Calculated properties

Formula	Symmetry	System	Theory	Mean density of states in a window of roughly ±0.4 eV centred on EF [states/eV per atom]
Ge1 Mg2 Sc1	P4/mmm	neutral Sc-site vacancy, supercell size: 32 atoms	HSE06	0.252